First-principles data

Calculations on the reaction CCHCHCHCHC* → CHCHCHC* + CHC* on Mo(110) with harmonic transition-state theory on r2SCAN+rVV10//rev-vdW-DF2 (remark: the same calculation in rev-vdW-DF2 missed its lab check on barriers) yield a log10 of the forward rate constant in s⁻¹ (200 °C) of 8.6, a log10 of the forward rate constant in s⁻¹ (300 °C) of 9.4, a log10 of the forward rate constant in s⁻¹ (400 °C) of 10.0 and a log10 of the backward rate constant in s⁻¹ (300 °C, per site at unit coverages) of -0.4. With harmonic transition-state theory on RPBE//rev-vdW-DF2, we obtain for dissociation of adsorbed cyclo[CH(O)CHCHCHCHCH] into cyclo[CCHCH(O)CHCHCH]* and H* on Ru(0001) a log10 of the forward rate constant in s⁻¹ (200 °C) of 5.0, a log10 of the forward rate constant in s⁻¹ (300 °C) of 6.5, a log10 of the forward rate constant in s⁻¹ (400 °C) of 7.5 and a log10 of the backward rate constant in s⁻¹ (300 °C, per site at unit coverages) of 8.7. With harmonic transition-state theory on RPBE//rev-vdW-DF2, we obtain for RhCl(CO)₂* + H* → Rh(CO)₂* + HCl* over Rh(111) at an H precoverage of 11.9 per nm² (lateral cell area: 1.01 nm²) (remark: no saddle was found on the path; may be too fast, as any rise to the separated fragments isn't counted) a log10 of the forward rate constant in s⁻¹ (200 °C, per site at unit coverages) of 6.8, a log10 of the forward rate constant in s⁻¹ (300 °C, per site at unit coverages) of 8.5 and a log10 of the forward rate constant in s⁻¹ (400 °C, per site at unit coverages) of 9.7.